Calculated properties

1. a free-standing (010) film of 2 cation layers cut from non-polar orthorhombic (Pbcn) ZrO2, indexed on a 5.0 × 5.6 × 5.2 Å cell, bare: r²SCAN+rVV10 (remark: not checked against measurements; the Pbcn crystal isn't quite a minimum; the film left that phase as it relaxed, and what it became depends on the search) out-of-plane distance between metal-ion layers 1 and 2, numbered from each free surface and averaged over the two 2.709 Å
2. freestanding Hf0.5Zr0.5O2 membrane with (010) faces and 6 cation layers, derived from the monoclinic P21/c polymorph, layer-by-layer Hf/Zr alternation, 2 O per surface exchanged for F (2 F per O) in a 27 Å² cell: r²SCAN+rVV10 (remark: not checked against measurements) out-of-plane distance between metal-ion layers 1 and 2, numbered from each free surface and averaged over the two 2.623 Å, out-of-plane distance between metal-ion layers 2 and 3, numbered from each free surface and averaged over the two 2.607 Å, out-of-plane distance between metal-ion layers 3 and 4, numbered from each free surface and averaged over the two 2.606 Å
3. a free-standing (110) film of 6 cation layers cut from tetragonal (P42/nmc) HfO2, indexed on a 3.6 × 3.6 × 5.2 Å cell, with 2 H2O taken up on each face per 26 Å² cell: r²SCAN+rVV10 (remark: not checked against measurements; it may have no barrier to the lower form; only metastable) out-of-plane distance between metal-ion layers 1 and 2, numbered from each free surface and averaged over the two 2.520 Å, out-of-plane distance between metal-ion layers 2 and 3, numbered from each free surface and averaged over the two 2.514 Å, out-of-plane distance between metal-ion layers 3 and 4, numbered from each free surface and averaged over the two 2.523 Å